Calculated properties

Compound & Space group & System & Theory & Remark & Result \\
\hline
monoclinic HfO$_{2}$ & - & molybdenum dopant on a hafnium site (MoHf), net spin moment: 1 μB for charge -3, 0 μB for charge -4, metastable defect configuration for charge -3 & HISS & one charge is never the lowest (negative U) & mass-weighted displacement ΔQ between charge states -3 and -4 3.12 amu^½ Å; max. atomic displacement, -3/-4 0.21 Å \\
low-density a-InGaZnO$_{4}$ model with ρ = 5.24 g·cm⁻³ & - & Ga atom (bonded to 4 O; 2.47 Å from the defect) at interstitial H (charge -1; as a hydroxyl; nearest metals Ga at 2.5 Å, In at 2.6 Å, Zn at 2.8 Å, In at 3.0 Å and In at 3.1 Å) & r²SCAN & such values missed their lab check; a learned potential made the glass; metals trap two of the electrons, and in HSE06 such forms are almost never as stable as charge +1 & C_Q(⁷¹Ga) 9.2 MHz; quadrupolar asymmetry parameter η$_{Q}$ 0.32 \\
bare C54-TiSi2(001) & - & surface Si atom (bonded to 3 Si and 4 Ti, and to O of the adsorbate; level with the adsorbate-free surface's top heavy atom) beside intact adsorbed EtCOOH, coverage 0.64 per nm² & PBEsol ΔSCF on r2SCAN+rVV10 geometries & its lab check passed, but had no case like this; the thin slab distorts; the surface is metastable, as it has a lower form; a bond of the surface opens & E$_{B}$(Si 2p3/2) (E$_{F}$ = 0, calibrated to one experimental line) 99.93 eV; Si 2p3/2 relative binding energy (substrate line set to zero) 0.77 eV \\
reaction RuCp2* + O* → Ru(cyclo[CCHCHCHCH])(Cp)* + OH* on Ru(0001) & - & - & RPBE//rev-vdW-DF2 & - & E$_{TS}$ − E$_{IS}$, with the reactants adsorbed separately as the initial state 0.81 eV \\
OH-terminated α-cristobalite SiO$_{2}$(101), 4.9 single SiOH/nm² & - & reaction Ta-O-H* + HfCl4 → Ta-O-HfCl3* + HCl (next cycle's ligand exchange; following O-H* + TaCl5 → O-TaCl4* + HCl and then O-TaCl4* + H2O → O-TaCl3(OH)* + HCl and then O-TaCl3(OH)* + H2O → O-TaCl2(OH)2* + HCl and then O-TaCl2(OH)2* + H2O → O-TaCl(OH)3* + HCl and then O-TaCl(OH)3* + H2O → O-Ta(OH)4* + HCl; the grafted Ta is bonded to one O and one OH of the surface), A = 1.63 nm² per surface cell & ωB97M-V//r2SCAN+rVV10 & r2SCAN+rVV10 missed its lab check on barriers; a higher saddle may lie on the way & activation energy with respect to the adsorbed reactant 1.19 eV; ΔE$_{TS}$ with reactants at infinite separation as reference -1.02 eV; backward barrier from the adsorbed products 0.33 eV; energetic span of the reaction path, desorption included (largest rise from any state to a later one) 1.19 eV \\
Sr3Au2 & R-3 & r2SCAN structure & PBEsol + Boltzmann transport with a constant mean free path & the same calculation in r2SCAN missed its lab check; the mean Hall coefficient's sign depends on the scattering that is assumed & ordinary R$_{H}$ (B ∥ a, B → 0, 295 K) 4.32 ×10⁻¹⁰ m³/C; weak-field ordinary Hall constant at 295 K for a c-axis field (positive if hole-like) 5.47 ×10⁻¹⁰ m³/C; orientation-averaged normal Hall coefficient at 295 K (low field, negative for n-type conduction) 4.71 ×10⁻¹⁰ m³/C \\
pristine Cu(111) & - & ordered monolayer of C6H6O (R-OH → RO* + ½ H2, R = phenyl), molecules packed at 4.55 per nm², 2 to a cell & rev-vdW-DF2 & - & average number of molecule–surface bonds 3 per molecule; mean bond length between adsorbate O and surface Cu 2.06 Å \\
diamond cubic Si & Fd-3m & O on Si's site & DD-RSH-CAM & a further charge may be stable & max. stable charge state q 0.00 e; lower end of the stable charge-state range -1 e \\
beta-Si$_{3}$N$_{4}$ & - & silver dopant on a silicon site (AgSi) & HSE & - & max. stable charge state q 1 e; lower end of the stable charge-state range -3 e \\
single magnesium atom on the (111) face of nickel & - & - & RPBE & the same calculation in r2SCAN+rVV10 missed its lab check on metal adatoms & atomic adsorption energy with respect to the isolated atom (negative means binding) -1.813 eV \\
interfacial B in the Ir(111)/Si$_{3}$N$_{4}$(0001) coincidence interface (beta polymorph of Si$_{3}$N$_{4}$) & - & 1 solute per 1.60 nm², 25:3 surface unit cell match, twist angle 30°, Si$_{3}$N$_{4}$ strain 3.2% and 3.2% & GGA-PBEsol & the same calculation in r2SCAN missed its lab check; an idealized interface, with no sites tried inside the Si3N4; the fracture surfaces are metastable & change in ideal work of separation per segregant atom, Rice-Wang thermodynamic model, segregant on the Ir fracture surface (negative if embrittling) 1.29 eV \\
reaction CH3C* → CH3* + C* on Si-terminated ZrSi2(021) (axes c < a < b) & - & - & r2SCAN+rVV10//rev-vdW-DF2 & not checked against measurements & energy change of the surface reaction, each species adsorbed on its own -0.61 eV \\
gaseous BMe2(NSi2H6) & - & name: (disilylamino)dimethylborane & r2SCAN-D4//ωB97X-D3(BJ) & not checked against measurements; the ion is at best metastable & electron affinity (adiabatic) -0.48 eV; first VDE of the corresponding monoanion 0.97 eV \\
In-Ga-Zn oxide (amorphous, 5:1:6 metal atomic ratio) & - & H atom (of a hydroxyl; nearest O at 0.984 and 1.99 Å; its O has Ga at 2.05 Å (which has 5 O), Zn at 2.12 Å (5 O), In at 2.22 Å (5 O)) at interstitial H (charge +1; as a hydroxyl; nearest metals Zn at 2.6 Å, Ga at 2.7 Å, Zn at 2.8 Å, Zn at 2.8 Å and In at 2.9 Å) & r²SCAN & such values missed their lab check, which had only other elements; a learned potential made the glass & nuclear quadrupole coupling constant C_Q of ²H 0.241 MHz; quadrupolar asymmetry parameter η$_{Q}$ 0.03 \\
aqueous conversion of [Cu(SO3)(H2O)3] (square pyramidal, doublet, ligand bound by 2 O) to [Cu(SO3)(H2O)4] (trigonal bipyramidal, doublet, ligand bound by 1 S) & - & balanced by liquid water; ligand, in any protonation state: sulfite & r2SCAN-D4/SMD//B3LYP-D4 with no outer waters & not checked against measurements & ΔG°(25 °C) -3.7 kJ mol⁻¹ \\
F$_{2}$ adsorbed on the fluorinated m-ZrO$_{2}$($\bar{1}$11) surface with a surface F density of 18.0 nm⁻² & - & coverage 0.75 per nm², reacted: split into 2 × F (on Zr), 1 F-F bond opened & r2SCAN+rVV10 & not checked against measurements; the surface is metastable, as it has a lower form; other products may be lower & reactive chemisorption energy, gas-phase reference (negative = exothermic) -2.56 eV \\
CH on S's site in free-standing monolayer 1T-HfS2 & - & - & r2SCAN+rVV10 & depends on the cell's size; not checked against measurements & formation energy when neutral (from graphite, H2 gas and α-S) 3.94 eV \\
an adatom of O on free-standing monolayer phosphorene & - & - & HSE & not checked against measurements & E$_{form}$ (neutral, from O$_{2}$ gas) -1.99 eV \\
zinc-blende SiGe & F$\bar{4}$3m, #216 & tungsten interstitial defect (W$_{i}$), ordered alloy, ground-state structure in each charge state & HSE & not checked against measurements & lowest of the three principal elastic dipole components, charge +1, Fermi level pinned to the VBM (positive = lattice dilation) 3.4 eV; intermediate principal value of the elastic dipole tensor (positive = expansive) for charge state +1, Fermi level at the VBM 3.4 eV; largest principal value of the elastic dipole tensor in charge state +1 with the Fermi level at the VBM (positive for lattice expansion) 4.0 eV \\
single copper atom on the (110) face of tantalum & - & - & r2SCAN+rVV10 & this method missed its lab check on barriers & adatom migration barrier for hopping in the most favourable direction 0.317 eV \\
interstitial vanadium inside the layer in free-standing monolayer 2H-MoS2 & - & - & rev-vdW-DF2 & the same atoms are lower as another defect; such values missed their lab check & (+/0) thermodynamic transition level above the valence band edge 0.20 eV; (+/0) thermodynamic transition level below the conduction band edge 1.53 eV; vacuum-aligned ε(+1/0) -5.96 eV; (0/-) thermodynamic transition level above the valence band edge 1.14 eV; (0/-) thermodynamic transition level below the conduction band edge 0.59 eV; vacuum-aligned ε(0/-1) -5.02 eV \\
Si solute at the Σ9(221)[1$\bar{1}$0] STGB in bcc Mo & - & areal solute density 1/0.89 nm⁻² & GGA-PBEsol & only its sign in r2SCAN was checked against measurements & Rice-Wang embrittlement energy per solute atom, signed negative for embrittlers and positive for cohesion enhancers, solute at its lowest-energy site on either fracture surface -0.15 eV \\
gas-phase reaction CH3CH2OH → CH3CHOH + H & - & - & RPBE//PBE0-D3(BJ) & not checked against measurements & ΔH$_{rxn}$ at 298 K 362.5 kJ mol⁻¹ \\
In-Ga-Zn oxide (amorphous, 5:1:3 metal atomic ratio) & - & In atom (bonded to 5 O; to 6 O without the defect; 3.88 Å from the defect) at an O vacancy holding two H (charge 0; as two H on metals; the missing O was bonded to 3 In and 1 Zn; nearest metals In at 1.9 Å, In at 2.5 Å, In at 2.5 Å, Zn at 2.6 Å and In at 3.6 Å) & r²SCAN & such values missed their lab check, which had only other elements; a learned potential made the glass & quadrupole coupling constant C_Q of ¹¹⁵In -323 MHz; quadrupolar asymmetry parameter η$_{Q}$ 0.24 \\
bare W(110) surface & - & reaction [C5H4N]* + HfCp(NMe2)3 → NMe2* + [C5H4N]Hf(C5H5)(NMe2)2* (HfCp(NMe2)3 = (cyclopentadienyl)tris(dimethylamido)hafnium) at a full inhibitor layer of pyridine (bound by pyridine → C5H4N* + ½ H2; 4.7 per nm²), 10 Pa gas pressure, 1.48 nm² cell & transition-state theory on optB88-vdW//r2SCAN+rVV10 & not checked against measurements; from a constrained structure, not a true saddle; the final products' energy is unknown; with estimated vibrations & log10(r$_{net}$ / s⁻¹) per site at 150 °C, competing reactions neglected -72.9; log10(r$_{net}$ / s⁻¹) per site at 250 °C, competing reactions neglected -60.4; log10(r$_{net}$ / s⁻¹) per site at 350 °C, competing reactions neglected -51.8 \\
amorphous indium gallium zinc oxide (In:Ga:Zn = 10:1:1 in atomic ratio) with interstitial fluorine & - & site where it relaxes to a fluoride ion in the -1 charge state, d(F–In) = 2.19, 2.28, 2.32 Å, E$_{F}$ = E$_{C}$, μ_F = ½E(F$_{2}$) & HISS & a learned potential made the glass; not checked against measurements; one site in one model & charged-state formation energy (q = -1) -3.04 eV \\
CH$_{2}$NH* on Al-terminated θ-CuAl$_{2}$(001) & - & - & r2SCAN+rVV10//rev-vdW-DF2 & the same calculation in rev-vdW-DF2 missed its lab check on binding energies & harmonic free energy of adsorption at 10 Pa and 200 °C -1.48 eV; harmonic free energy of adsorption at 10 Pa and 300 °C -1.21 eV; harmonic free energy of adsorption at 10 Pa and 400 °C -0.93 eV \\
gas-phase silylation Cu(P(CH3)3)Cp + SiH4 → Cu(P(CH3)3)(SiH3) + CpH & - & - & PBE0-D3(BJ)//ωB97X-D3(BJ) & not checked against measurements & heat of reaction ΔH at 298 K 72.7 kJ mol⁻¹ \\
wurtzite Al0.67Sc0.33N with Y on 8.33% of the cation sites & - & (0001) film at -3% biaxial strain, one quasi-random Al28Sc16Y4N48 cell, uniform polarization reversal through the layered hexagonal structure & GGA-PBEsol & not checked against measurements & ferroelectric switching barrier 326.6 meV per formula unit; energy offset of the reversed-polarization state from the starting state, without dopant migration 6.2 meV per formula unit \\
Ag$_{2}$Y & I4/mmm, #139 & - & r2SCAN + Boltzmann transport with electron-phonon scattering & this method missed its lab check & ρ$_{a}$(295 K), phonon-limited 10.9 μΩ cm; ρ$_{ph}$ along the c axis at 295 K 11.2 μΩ cm; phonon-limited resistivity 3/Tr(σ) at 295 K 11.0 μΩ cm; electron mean free path at 295 K, ρλ/ρ$_{ph}$ 15.0 nm \\
the aqueous cleavage of the Zr-O bond of Zr(OH)2F-OZr(OH)3 (a cluster model of ZrO2) by HCl & - & 3 further explicit waters, etchant at 1 mol/L, its parts already together, a path on which the metal first binds the new group & ωB97M-V/C-PCM//B3LYP-D4 & this method missed its lab check; the metal has fewer neighbors than in many solids, so may react far more easily than its film; the metal may hold too few waters; ωB97M-V's barriers on metals are below measured ones; forms with a further bridge, which can be much lower, were left out & effective activation Gibbs energy at 25 °C (maximum rise above the lowest preceding minimum, reactants included) 66.2 kJ mol⁻¹; log10 of the reaction rate per bond in 1/s from the Eyring equation at 25 °C with the preassociated etchant complex at 1 M 1.2 \\
gaseous Mo(OEt)5 & - & - & PBE0-D3(BJ) & - & shortest Mo-O distance, centre to ligand 1.845 Å; upper end of the range of central Mo to ligand O distances 1.926 Å; partial charge on the central Mo from IAO population analysis 1.74 e; q(Mo) of the central atom from Bader analysis 2.59 e \\